amorphous Al2O3 with 7.2 F atoms/nm², surface Al atom (bonded to F and 3 O, and to C of the adsorbate; 1.4 Å below the adsorbate-free surface's top heavy atom) beside intact adsorbed GaEt3, areal coverage of 0.90 per square nanometer by r²SCAN+rVV10 (remark: one small patch, and a learned potential made the glass; the surface is metastable, as it has a lower form; a bond of the surface opens) => d_Al-F 1.80 Å, min. Al-O bond distance 1.89 Å, length of the longest aluminum–oxygen bond 1.94 Å, surface–adsorbate Al–C bond length 2.07 Å